DFT results

formula  space group  system  method  remark  result
monoclinic hafnium dioxide  -  Zr–H defect pair (Zr_Hf–H_i), q = -1  r²SCAN  such values missed their lab check  initial-state O 1s binding-energy shift from the perfect crystal (one atom 3.0 Å from the defect's centre, the higher in value of 2 sorts there) -0.27 eV; initial-state O 1s binding-energy shift from the perfect crystal (one atom 3.2 Å from the defect's centre, the lower in value of 2 sorts there) -0.31 eV; initial-state O 1s binding-energy shift from the perfect crystal (one atom 3.2 Å from the defect's centre, the higher in value of 2 sorts there) -0.21 eV; initial-state O 1s binding-energy shift from the perfect crystal (one atom 3.4 Å from the defect's centre) -0.14 eV; initial-state O 1s binding-energy shift from the perfect crystal (one atom 3.5 Å from the defect's centre) -0.16 eV; initial-state O 1s binding-energy shift from the perfect crystal (one atom 3.9 Å from the defect's centre) -0.30 eV
B2 Lu1 Os1  Pnma  r2SCAN-relaxed structure, b < a < c  r²SCAN with spin–orbit coupling + Boltzmann transport with a constant mean free path  the same calculation in r2SCAN missed its lab check  apparent carrier density from the size of the mean Hall coefficient at 295 K 2.72 ×10²² cm⁻³; Hall mobility at 295 K per nm of mean free path 0.516 cm²/(V s)
bare (0001) face of ruthenium  -  reaction RuO4 → RuO3* + O* at a full inhibitor layer of bis(dimethylamino)dimethylsilane (bound by SiMe2(NMe2)2 → SiC6H17N2* + ½ H2; 1.9 per nm²), surface cell area 1.57 nm², p = 10 Pa  transition-state theory on r²SCAN+rVV10  not checked against measurements; from a constrained structure, not a true saddle; other bonds change too; the adsorbed precursor is ionized, so this holds only at about one per cell; the inhibitors move aside, over an unknown barrier; with estimated vibrations  log10 of the net rate per site in s⁻¹, ignoring competing reactions (150 °C) 4.3; log10 of the net rate per site in s⁻¹, ignoring competing reactions (250 °C) 4.3; log10 of the net rate per site in s⁻¹, ignoring competing reactions (350 °C) 4.2
amorphous SiO2 with 4.1 OH per nm²  -  MoCl5 adsorbed on a full inhibitor layer of pivalic acid (bound by tBuCOOH + OH* → C5H9O2* + H2O; 2.8 per nm²), 1.45 nm² cell  r²SCAN+rVV10  one patch of a glass that a learned potential made; the slab has a lower form  shortest distance from the molecule's Cl to the surface's H 2.25 Å; shortest distance from the molecule's Mo to an inhibitor's O 2.11 Å; height of the precursor's Mo above the undisturbed layer's top heavy atom -1.4 Å; net Bader charge of the adsorbed molecule -0.12 e